{"compound": "Rh(100): CHCCCH* → 2 CHC*", "method": "rev-vdW-DF2", "remark": "not checked against measurements", "reaction energy with each species adsorbed separately [eV]": -0.26}